DFT results

zircon-type ZrSiO4, arsenic hopping between interstitial positions, -1 charge state
functional: DFT-r2SCAN
migration barrier along [0 0 1]: 0.60 eV
upper bound on the 3D migration barrier: 1.32 eV